Computed values

PBE run on (100) AgCuNiSn surface (space group Pmn2₁, No. 31), d_slab = 8.9 Å finished: work function = 4.5 eV